First-principles data

At the SCAN level, Cr3Al4 (I4/mmm) (-2.4% biaxial strain in the (001) plane, other dimensions held) shows a near-Fermi-level density of states (DOS, window half-width ≈ 0.2 eV) of 0.314 states/eV per atom, a spin polarization around the Fermi energy of -18.39 %, a maximum atom-resolved spin moment of 2.181 μ_B, a ΔE vs. the undeformed cell of 19.09 meV atom⁻¹ and an average in-plane stress (σxx + σyy)/2 (tensile > 0) of -10.07 GPa. According to MS0, CeLi2In (P4/mmm) (remark: doubtful: the differences between the cells may be largely numerical noise or rounding) has a near-Fermi-level density of states (DOS, window half-width ≈ 0.2 eV) of 1.146 states/eV per atom and an average band velocity magnitude at EF of 2.562 10⁵ m/s. At the GGA-PBEsol level, U2N2Te (#139) (+1.8% shear strain between [100] and [001]) shows a near-Fermi-level density of states (DOS, window half-width ≈ 0.2 eV) of 1.451 states/eV per atom, a spin polarization around the Fermi energy of 97.96 %, a maximum atom-resolved spin moment of 1.461 μ_B, a ΔE vs. the undeformed cell of 0.698 meV atom⁻¹ and a shear component of the stress tensor of 0.684 GPa. At the GGA-PBEsol level, LaMnSb2 (#129) shows a near-Fermi-level density of states (DOS, window half-width ≈ 0.2 eV) of 0.983 states/eV per atom and a maximum atom-resolved spin moment of 3.283 μ_B.